{"compound": "LiInSe2", "space_group": "R-3m", "system": "face: (1 0 4), atoms: as cut", "method": "a search for surface states (r2SCAN+rVV10)", "theoretical combined extension of occupied and unoccupied surface states into the gap [eV]": 0.25, "theoretical energy by which filled surface states extend into the bandgap [eV]": 0.01, "theoretical extension of empty surface states into the gap from the conduction band edge [eV]": 0.24}